First-principles data

formula, symmetry, case, theory, remark, result
m-ZrO2(010) with TiN(001) top and bottom electrodes and 5.5 additional O atoms per nm², -, N atom (bonded to 6 Ti at 2.09 to 2.14 Å; 3.1 Å from the defect's centre; 4.3 Å into the electrode from the electrode's outer plane) at an N vacancy (4.3 Å into the electrode from the electrode's outer plane) in a stack, LAK ΔSCF on r²SCAN geometries, atoms' shifts narrowly missed their lab check; one small model of the interface, core-level N 1s binding-energy shift (relative to the same atom without the defect) 0.13 eV
H_i near SiO2 on polar-face 4H-SiC (model 3), -, "2.4 Å into a-SiO2 from interface 2 (C-face 4H-SiC(000-1)/SiO2), coordinated by 1 O in charge state +1, by 1 O in charge state -1", TASK, "one site in one model; includes a wider rearrangement of the stack; its rebonding leaves an atom further out short of a bond; involves a charge that breaks a bond of the interface's own; the H stays a proton, with its electrons on the stack's own atoms; the same calculation in HSE06 missed its lab check", transition level above valence band of 4H-SiC (0/-1) 1.61 eV
4H-silicon carbide, -, "Ru at an interstitial site (Ru_i), N↑ − N↓ equivalent to 1 μB at q = +1 and 0 μB at q = 0, higher-lying local minimum at q = +1", r2SCAN, one charge is never the lowest (negative U); such values missed their lab check, "relaxation energy (charge +1, from the geometry of charge 0) 0.38 eV; Huang Rhys factor (charge +1, from the geometry of charge 0) 7.2; effective phonon energy (charge +1, along the +1/0 configuration coordinate) 45 meV; relaxation energy (charge 0, from the geometry of charge +1) 0.43 eV; Huang Rhys factor (charge 0, from the geometry of charge +1) 7.7; effective phonon energy (charge 0, along the +1/0 configuration coordinate) 50 meV"
alpha-aluminum oxide, -, "Mg-Zn pair (Mg_Al–Zn_Al), charge 0, spin 1, about C1 symmetry, nucleus: Al with 6 O at 1.83 to 2.01 Å, 1.84 Å from the atom with the most spin", PBEsol on HSE06 geometries, -, quadrupole coupling eQVzz/h of ²⁷Al 3.23 MHz; net spin on the atom (in its Voronoi cell) -0.003 electrons
"2×1-reconstructed silicon (100) surface with each dimer capped by one OH and one H, every OH at the same end along the row", -, "reaction O-H* + AlMe2(OiPr) → O-AlMe(OiPr)* + CH4 (first ligand exchange), in-plane supercell area of 1.18 nm²", HSE06-D3(BJ)//r²SCAN+rVV10, r2SCAN+rVV10 missed its lab check on barriers, activation barrier (from the adsorbed state) 0.78 eV; transition-state energy (relative to the separated reactants) -0.96 eV; reverse barrier (from the adsorbed products) 1.40 eV
gaseous PhOMe, -, name: anisole, G0W0@ωB97X-D3(BJ)//ωB97X-D3(BJ), -, "binding energy of occupied level 7 (counted from the highest, with levels of like energy grouped) 14.4 eV; binding energy of occupied level 8 (counted from the highest, with levels of like energy grouped) 15.3 eV; binding energy of occupied level 9 (counted from the highest, with levels of like energy grouped) 16.1 eV; binding energy of occupied level 10 (counted from the highest, with levels of like energy grouped) 16.3 eV; binding energy of occupied level 11 (counted from the highest, with levels of like energy grouped) 17.8 eV; binding energy of occupied level 12 (counted from the highest, with levels of like energy grouped) 19.4 eV"
homogeneous gas-phase protolytic reaction between Ta(OH)F4 and H2O producing Ta(OH)2F3 and HF, -, -, transition-state theory with Eckart tunneling on r²SCAN-D4//ωB97X-D3(BJ), the same calculation in ωB97M-V missed its lab check on rates, "log10 of the rate constant in cm³ molecule⁻¹ s⁻¹ (100 °C, high-pressure limit) -15.4; log10 of the rate constant in cm³ molecule⁻¹ s⁻¹ (200 °C, high-pressure limit) -14.9; log10 of the rate constant in cm³ molecule⁻¹ s⁻¹ (300 °C, high-pressure limit) -14.6; log10 of the rate constant in cm³ molecule⁻¹ s⁻¹ (400 °C, high-pressure limit) -14.4"
silver, Fm-3m, "freestanding (111) thin film (t = 1.19 nm), 5-atomic-layer slab, ordered O adsorption on the top side at a coverage of 6.9 × 10¹⁴ atoms/cm²", r2SCAN, "magnetic here, unlike the bulk, perhaps spuriously", density of states at the Fermi level (per atom of the conductor) 0.302 states/(eV atom)
β-Si3N4(0001) with 6.0 NH2/nm² and 6.0 NH/nm², -, "band of the symmetric N-H stretch of hydrogen-bonded NH2 bonded to Hf and Si (one mode per cell) at the reacting site before the step N-H* + N-HfCl3* → (N)2HfCl2* + HCl (earlier: HfCl4 binds at N-H and loses Cl as HCl), in-plane cell area of 1.5 nm²", PBEsol, "not checked against measurements; rough, from few k-points", "infrared intensity (per cell, summed over both in-plane directions) 190 km/mol"
a Ge dangling bond (backed by three O) with added F near the interface of GeO2 on Ge(111), -, 5.9 Å into the amorphous GeO2 from interface 2, HSE06, "one site in one model; its depth differs with its charge; the site was built around H, so may be tight; a lower structure may be missing; not checked against measurements", binding energy (positive if bound) relative to a free F atom (Fermi level at the VBM of Ge) 4.78 eV; binding energy (positive if bound) relative to a free F atom (Fermi level at mid-gap of Ge) 5.11 eV
baddeleyite-type hafnia, -, "N-vacancy pair (N_O–Va_O), first O site 4-coordinate by Hf, mean 2.20 Å, second O site 3-coordinate by Hf, mean 2.08 Å, spin-only moments 0 μB (charge +1) and 1 μB (charge 0)", HISS, "such barriers missed their lab check, and real ones can be far lower", classical capture barrier from the configuration-coordinate curves (electron capture at charge +1) 0.10 eV; Marcus capture barrier (electron capture at charge +1) 0.08 eV
wurtzite GaN, P63mc, "Ca on Ga's site next to Mn on Ga's site, charge -1, spin 2, about Cs symmetry, nucleus: Ga with 4 N at 1.90 to 1.96 Å, 3.29 Å from the atom with the most spin, mean of 2 alike", PBEsol on HSE06 geometries, -, quadrupole coupling eQVzz/h of ⁶⁹Ga -10.7 MHz; net spin on the atom (in its Voronoi cell) 0.010 electrons
clean (001) face of TiSi2 in the C54 structure, -, "Cl atom (bonded to Ti of the surface; one of 2 alike) of reacted SnCl4 (split into Cl2Sn (on Si and Ti) and 2 × Cl (on Ti)), coverage = 0.64/nm2", PBEsol ΔSCF on r²SCAN+rVV10 geometries, "its lab check passed, but had no case like this; the thin slab distorts; the surface is metastable, as it has a lower form; other products may be lower", "core-level Cl 2p3/2 binding energy (from the Fermi level, calibrated to one measured line) 198.05 eV"
gaseous GaH2(hmds), -, name: (bis(trimethylsilyl)amido)dihydridogallium, ωB97M-V without VV10//ωB97X-D3(BJ), -, dipole moment 0.21 D
single Ti impurity in OSG (SiCOH) with a CH3/Si ratio of 1, -, "lowest-energy site per supercell, averaged over supercells", PBEsol on r²SCAN geometries, not checked against measurements; the glass is a bond-switching model; this method may prefer other sites, transition level above valence band (+1/0) 2.73 eV
"rearranged form of fluorinated hexagonal La2O3(0001), with F, after replacing 1.7 O per nm² by 2 F each", -, "removal of one surface atom as LaF3(g), 1.20 nm² cell", HSE06//r²SCAN+rVV10, not checked against measurements; an upper bound, "removal energy (at the easiest site found, with any ligands taken from the surface) 4.22 eV"
HfZrO4, Pc, "Al on Hf's site next to F on O's site, polar orthorhombic phase, Hf and Zr in alternate (001) planes, charge -2, on the O site with 2 Hf at 2.04 to 2.13 Å and 1 Zr at 2.17 Å, atom: Al with 5 O at 1.89 to 2.00 Å and 1 F at 1.92 Å, part of the defect", r²SCAN ΔSCF, "such values missed their lab check, which had only other elements", core-level Al 2p binding-energy shift (relative to Al on Hf's site at charge -1) 0.04 eV; initial-state part of the Al 2p shift (relative to Al on Hf's site at charge -1) -0.02 eV; final-state (screening) part of the Al 2p shift (relative to Al on Hf's site at charge -1) 0.06 eV
CH3C(CH2)N on the Al/Cu-terminated (101) facet of the θ phase of CuAl2, -, -, RPBE//rev-vdW-DF2, the same calculation in rev-vdW-DF2 missed its lab check, "formation energy (against CH4(g), NH3(g) and H2(g)) 3.73 eV"
oxygen vacancy (V_O) in the vicinity of the HfO2/Si(001) interface, -, "1.1 Å into the amorphous HfO2 from interface 1, the upper (001) face of Si against HfO2, total charge 0, reaction: the O vacancy + H2 → 2 H on its cations", HISS, one path at one site in one model; the bonds that change differ from those named; an end point may not be fully relaxed; the path dips below its end; not checked against measurements, energy of the final state relative to the neutral site alone and H2 in the gas -0.05 eV
NbSi2, P6222, Zn on Nb's site, optB86b-vdW on r²SCAN geometries, not checked against measurements, solution energy (against bulk Zn and bulk Nb) 3.64 eV
MgO, Fm-3m, "Ga on Mg's site next to interstitial H, charge +1, spin 1/2, about C4v symmetry, nucleus: Mg with 6 O at 2.08 to 2.12 Å, 4.46 Å from the atom with the most spin, mean of 4 alike", PBEsol on HSE06 geometries, this charge is never the stable one, quadrupole coupling eQVzz/h of ²⁵Mg -1.09 MHz; net spin on the atom (in its Voronoi cell) 0.008 electrons
zinc-blende GaAs, F-43m, "Zn on Ga's site next to a vacancy of As, charge +1, spin 1/2, about Cs symmetry, nucleus: As with 4 Ga at 2.45 to 2.47 Å, 2.45 Å from the atom with the most spin", PBEsol on HSE06 geometries, this charge is never the stable one; the isotropic part lacks core polarization; in a test radical the isotropic part was over 25% off the all-electron value, isotropic ⁷⁵As hyperfine coupling a 23.8 MHz; axial ⁷⁵As hyperfine coupling b (A∥ = a + 2b) 13.2 MHz
"unsaturated bond on a Si atom bonded to three O atoms, close to the interface of SiO2 on Si0.75Ge0.25(110) strained to match Si", -, "4.3 Å into the amorphous SiO2 from interface 2, total charge 0, reaction: Si-F + H2O → Si-OH + HF", HSE06, one path at one site in one model; not checked against measurements, energy of the initial state relative to the neutral passivated site alone and H2O in the gas 0.42 eV; energy of the transition state relative to the neutral passivated site alone and H2O in the gas 1.68 eV; energy of the final state relative to the neutral passivated site alone and H2O in the gas 0.92 eV
reaction ZrCpCl3(g) + 2 [AlCl3]2(g) + 13/2 H2(g) → ZrAl3(s) + AlCl3(g) + CpH(g) + 12 HCl(g), -, -, optB88-vdW//rev-vdW-DF2, "this method missed its lab check, putting depositions too far uphill", electronic reaction energy 16.30 eV; reaction free energy with each gas at 1 bar (200 °C) 13.05 eV; reaction free energy with each gas at 1 bar (300 °C) 12.38 eV; reaction free energy with each gas at 1 bar (400 °C) 11.73 eV
2H-WS2, P63/mmc, "interstitial H, net spin 1 μB at charge 0 and 0 μB at charge -1", HSE06, -, mass-weighted displacement ΔQ between the charge states (0/-1) 1.47 amu^½ Å; largest displacement of an atom between the charge states (0/-1) 0.22 Å
clean Ta-terminated θ-TaN(0001), -, "ordered monolayer of the amine C12H27N (R-NH2 → RNH2*, R = dodecyl)", r²SCAN+rVV10 on rev-vdW-DF2 geometries, this kind of calculation missed its lab check, "packing density with the lowest energy per molecule (out of 3.84, 4.48 and 5.38) 3.84 molecules/nm²"
the reaction Ru(EtCp)* → Ru* + (EtCp)* on Ru(10-15), -, -, harmonic transition-state theory on rev-vdW-DF2, "this method missed its lab check on barriers; an adsorbate's ring lies on the surface, and has nearly left its metal", log10 of the forward rate constant in s⁻¹ (200 °C) 2.5; log10 of the forward rate constant in s⁻¹ (300 °C) 4.4; log10 of the forward rate constant in s⁻¹ (400 °C) 5.7
rhodium silicide, Pnma, "P hopping between interstitial positions, kick-out ground state P_Si, highest-energy saddle point along [010], nearest neighbours of P: 6 Rh, 4 Si, Si host atoms displaced from lattice positions", r2SCAN, -, shortest P-Rh distance 2.29 Å; shortest P-Si distance 2.33 Å; distance of P from the nearest ideal Si site (a vacated one) 1.18 Å; length of P's hop 1.38 Å
zirconium nitride, Fm-3m, "vacancy-mediated Be diffusion, Zr-site species + V_Zr pair, chemical-potential range cut off by elemental precipitation or spontaneous vacancies, stability against other compounds not imposed", optB86b-vdW on r²SCAN geometries, the same calculation in r2SCAN missed its lab check; diffusion in real samples may be far faster, activation energy of diffusion with equilibrium vacancies (Zr-rich) 5.77 eV; activation energy of diffusion with equilibrium vacancies (N-rich) 2.96 eV
monoclinic ZrO2, P21/c, "Ca on Zr's site next to Si on Zr's site, charge -1, spin 1/2, about C1 symmetry, nucleus: Ca with 7 O at 2.19 to 2.61 Å, part of the defect, 4.69 Å from the atom with the most spin", r²SCAN on HSE06 geometries, this charge is never the stable one; the isotropic part lacks core polarization, isotropic ⁴³Ca hyperfine coupling a -1.32 MHz; axial ⁴³Ca hyperfine coupling b (A∥ = a + 2b) -0.64 MHz
Co-for-Si substitution at the Ti(0001)/Si-terminated CoSi2(111) CSL interface, -, "antisite coverage of one per 0.86 nm², surface unit cells matched 7:12, relative rotation 10.9°, -2.2% and -2.2% strain on Ti", RPBE, "the same calculation in r2SCAN missed its lab check; an idealized interface, with no sites tried inside the Ti; the partner has distorted; the interface was relaxed in a higher electronic state; the conductor would break within itself first", Rice-Wang change in the work of separation per antisite atom (negative if embrittling) (antisite atom on the Ti fracture surface) 0.18 eV
β-gallium(III) oxide, C2/m, "Ca-Cl pair (Ca_Ga–Cl_O), charge +2, spin 1, on the Ga site with 4 O at a mean 1.84 Å and the O site with 3 Ga at a mean 1.91 Å, about C1 symmetry, nucleus: Ga with 4 O at 1.81 to 1.89 Å, 1.89 Å from the atom with the most spin", DD-PBE0 on HSE06 geometries, the isotropic part lacks core polarization, isotropic ⁶⁹Ga hyperfine coupling a -30.8 MHz; axial ⁶⁹Ga hyperfine coupling b (A∥ = a + 2b) -0.63 MHz